Calculated properties

## θ-alumina (C2/m), Si substitutional on Al neighboring interstitial H, charge +1, spin 1/2, on the Al site with 4 O at a mean 1.77 Å, about C1 symmetry, nucleus: O with 1 H at 1.41 Å and 3 Al at 1.80 to 1.94 Å, 1.41 Å from the atom with the most spin
HSE06 hybrid DFT results
remark: this charge is never the stable one; the sign means little, as η is near 1
electric quadrupole interaction constant eQV_zz/h of O-17: 0.97 MHz
η_EFG: 0.97

## monoclinic zirconia, Rh substitutional on Zr, charge -2, spin 1/2, about C1 symmetry, nucleus: O with 3 Zr at 2.08 to 2.16 Å, 2.56 Å from the atom with the most spin
r²SCAN on HSE06 geometries results
remark: this charge is never the stable one
electric quadrupole interaction constant eQV_zz/h of O-17: -0.61 MHz
local spin population from Voronoi analysis: 0.038 electrons

## HZO (Pc), Cr substitutional on Hf, polar orthorhombic phase, Hf and Zr in alternate (001) planes, charge -1, spin 3/2, about C1 symmetry, nucleus: O with 1 Cr at 2.00 Å, 1 Hf at 2.03 Å and 1 Zr at 2.15 Å, 2.0 Å from the atom with the most spin
DD-PBE0 on HSE06 geometries results
remark: the sign means little, as η is near 1
electric quadrupole interaction constant eQV_zz/h of O-17: 2.41 MHz

## hafnium oxide (Pca21), Ti substitutional on Hf neighboring an O interstitial, charge +1, spin 1/2, about C1 symmetry, nucleus: O with 1 Ti at 1.99 Å and 2 Hf at 2.09 to 2.12 Å, 3.34 Å from the atom with the most spin
r²SCAN on HSE06 geometries results
remark: this charge is never the stable one; the electron may be partly the host's own
electric quadrupole interaction constant eQV_zz/h of O-17: -2.31 MHz
local spin population from Voronoi analysis: 0.027 electrons